Crystal & Space group & Theory & Result \\
\hline
Nb3AtBr7 & P3m1, No. 156 & HSE06 & calculated band gap 1.14 eV \\
PuAc2K3S6 & C2/m, No. 12 & r²SCAN+rVV10 & distance to the next valence band of its spin 0.00 eV; distance to the valence top of the other spin 1.51 eV \\